First-principles data

When the (100) surface plane of CoMnB₂ (space group Pmn2₁, orthorhombic) (4.5 Å slab) is calculated with DFT-PBEsol, the surface energy is 3.4 J/m2. When the (101̄0) surface plane of δ′-NbN (5.2 Å slab) is calculated with DFT-PBE, the surface energy is 2.1 J/m2. When the (112̄0) surface plane of AlCo₂ (space group P3̄m1, trigonal) (7.9 Å slab) is calculated with EAM (force field), the surface energy is 1.5 J/m2. We ran DFT-PBE on the (100) surface plane of MgKAs (space group P4/nmm, tetragonal) (4.6 Å slab) and found that its surface energy is 0.4 J/m2. When the (112̄0) surface plane of MoLiC₂ (space group R3̄m, rhombohedral) (9.2 Å slab) is calculated with DFT-PBEsol, the surface energy is 1.3 J/m2. We ran DFT-PBEsol on the (100) surface of MgCuP (space group Pnma) (12.9 Å film) and found that its surface energy is 1.0 J/m2. When the (001) surface plane of Ni₂MnGe₂ (space group Cmcm, orthorhombic) (4.8 Å slab) is calculated with DFT-PBE (remark: doubtful: it includes the strain energy of another functional's geometry), the surface energy is 0.9 J/m2. When the (11-20) surface of CdZnSe2 (space group R3m) (8.3 Å film) is calculated with Stillinger-Weber (force field), the surface energy is 0.8 J/m2. When the (111) surface plane of L12 AuCu₃ (space group Pm3̄m, cubic) (8.8 Å slab) is calculated with DFT-PBE, the surface energy is 1.1 J/m2. We ran DFT (LDA) on the (110) surface of Mn2CdSi (space group P4/mmm) (7.7 Å film) (remark: doubtful: it includes the strain energy of another functional's geometry) and found that its surface energy is 1.7 J/m2. When the (112̄0) surface plane of In₅As₃Sb₂ (space group R3m, rhombohedral) (8.9 Å slab) is calculated with PBE+D3(BJ) (remark: doubtful: it includes the strain energy of another functional's geometry), the surface energy is 0.5 J/m2. When the (0001) surface plane of K₃P (space group P6₃/mmc, hexagonal) (5.1 Å slab) is calculated with DFT-r2SCAN (remark: doubtful: it includes the strain energy of another functional's geometry), the surface energy is 0.2 J/m2. We ran PET-MAD-S 1.6 (machine-learned potential) on the (110) surface of tetragonal WSi2 (space group I4/mmm) (9.1 Å film) and found that its surface energy is 2.3 J/m2. We ran DFT-r2SCAN on the (110) surface plane of fcc LaH₃ (5.8 Å slab) and found that its surface energy is 0.9 J/m2. When the (001) surface of Pt2Pd3 (space group Immm) (20.9 Å film) is calculated with DFT-PBE, the surface energy is 1.6 J/m2. We ran PET-OMAD-S (machine-learned potential) on the (112̄0) surface plane of Al₄P₃Sb (space group R3m, rhombohedral) (9.9 Å slab) and found that its surface energy is 0.8 J/m2.